First-principles data

Y5MgRh4 (P4/mmm) | r²SCAN | formation energy from the elements -0.7 eV/atom
Ce2USe4 (I-42d) | r2SCAN+rVV10 | Vzz at the Se nucleus 2.69 ×10²¹ V/m² | asymmetry parameter of the electric field gradient at Se 0.21
NaCdIrCl6 (P-31c) | r2SCAN+rVV10 | first-neighbor distance r(Ir–Cl) 2.35 Å | first-neighbor distance r(Cd–Cl) 2.62 Å | first-neighbor distance r(Na–Cl) 2.79 Å
GeTaS3 (Pnma, no. 62) | r2SCAN+rVV10 | density 5.05 g/cm3
Ni8Si2P (Immm, no. 71) | r²SCAN | calculated band-gap energy 0.0 eV
PrSi2 (I41/amd) | r²SCAN | G 34.0 GPa | modulus of elasticity 89.9 GPa | negative ratio of transverse to axial strain 0.32 | density 5.15 g/cm3 | B 82.1 GPa | universal anisotropy 0.24 [observed: density = 5.46 g/cm³ (tetragonal, 298 K)]
Y3Pt7Cu2 (R-3m) | r²SCAN | volume 18 A^3/atom
FrAs4O6Br (P6/mmm, no. 191) | r2SCAN+rVV10 | energy separation between the two highest valence bands 0.55 eV
Sr8Ni (Fm-3m) | r²SCAN | calculated band-gap energy 0.0 eV
Ag3ThBr2Cl6 (C2/m, no. 12) | r2SCAN+rVV10 | absorption cross section per unit volume of a small sphere in water from 400 to 700 nm 2.4 μm²/μm³ | absorption cross section per unit volume of a small sphere in water from 700 to 1350 nm 5.2 μm²/μm³
Co3Ge (P63/mmc) | r²SCAN | net magnetic moment μ 1.1 μB per atom
CaIrN (P4_2/mmc, no. 131) | r²SCAN | G 58.6 GPa | modulus of elasticity 151 GPa | negative ratio of transverse to axial strain 0.29 | density 8.23 g/cm3 | B 87.4 GPa | universal anisotropy 4.7